Calculated properties

LDA predicts that the (110) skutterudite rhodium triantimonide surface (thickness t = 3.3 Å) has a calculated Eg of 0.00 eV.
GGA-PBE predicts that a neutral Ag-on-Sn antisite in AgSnSe2 (space group R-3m) (28-atom cell) has an average outward displacement of the defect's nearest neighbors of -0.004 Å and a maximum atomic displacement in the host lattice of 0.058 Å.
GGA-PBE predicts that a neutral H interstitial in Ba2NaOsO6 (space group Fm-3m) (30-atom cell) has a largest atomic spin magnetic moment of 0.557 Bohr magnetons.
RPBE gives Bi substituting for Se (Bi_Se) (site 2 of 7) in ordered WS₀.₂₅Se₁.₇₅ (space group P3m1) (sublattice concentration 1/21) (remark: doubtful: the moment doesn't fit the electron count, so bands are partly filled on this k-mesh) a total magnetization of the cell of 0.625 Bohr magnetons and a largest atomic spin magnetic moment of 0.078 Bohr magnetons.
r²SCAN predicts that the (010) W₃GeSi₅ surface (space group Fmm2) (thickness t = 6.9 Å) has an electronic density of states near the Fermi level (within about 0.2 eV) of 0.622 states/eV per atom.
PBEsol+D3(BJ) predicts that a 2D form of ordered GaSe₀.₆₂₅Te₀.₂₅S₀.₁₂₅ has an E_vac − E_VBM of 5.63 eV.
MACE-MPA-0+D3(BJ) (machine-learned potential) gives Sb₂SeTe₂ (space group Pm) a min. optical phonon freq. at Γ (imag. as negative) of 51.33 1/cm.
HSE06 gives ordered Ge₀.₃₇₅Si₀.₆₂₅ (space group Pm) a calculated Eg of 1.16 eV.